Computed values

Q: What does SevenNet-0 (machine-learned potential) give for lutetium indium sulfide (Lu₃InS₆) (R3)?
A: The K_0 is 75 GPa.

Task: estimate the PBEsol result for calcium lanthanum tin oxide (CaLa₂SnO₆) (R3).
Answer: K_0 106 GPa

Q: What does PET-OMat-S (machine-learned potential) give for LuCoZn intermetallic (Imma)?
A: The K_0 is 102 GPa.

Q: What does HSE06 give for calcium platinum tin silicide (CaPtSn₂Si) (I4mm)?
A: The K_0 is 82 GPa.

Task: estimate the r2SCAN result for CaCuAs (P63/mmc).
Answer: K_0 70 GPa

Q: What does PBEsol give for PdRh₂Ga₃ intermetallic (P4/mmm)?
A: The K_0 is 188 GPa.

Q: What does HSE06 give for CaPdAu₄ intermetallic (F4̄3m)?
A: The K_0 is 109 GPa.

Task: estimate the PET-MAD-S 1.6 (machine-learned potential) result for La4Zr4BiPb3 (I4mm).
Answer: K_0 63 GPa

Q: What does r2SCAN give for monoclinic NiP2 (C2/c)?
A: The K_0 is 121 GPa.

Q: What does HSE06 give for Mg₆InSn intermetallic (P4/mmm)?
A: The K_0 is 44 GPa.

Q: What does PBEsol give for Al₆N₃PAs₂ (P31m)?
A: The K_0 is 108 GPa.

Q: What does PET-OMat-S (machine-learned potential) give for Al₈NP₇ (P4̄m2)?
A: The K_0 is 88 GPa.

Q: What does PET-OMat-S+D3(BJ) (machine-learned potential) give for MgCd₆Se₆Te (R3m)?
A: The K_0 is 48 GPa.

Task: estimate the PBEsol result for BaSrFe₄P₂As₂ (Amm2).
Answer: K_0 93 GPa

Task: estimate the PBEsol result for magnesium indium phosphide (MgIn₂P₂) (R3̄m).
Answer: K_0 62 GPa

Task: estimate the PBEsol result for Ga5AsSb4 (Cm).
Answer: K_0 54 GPa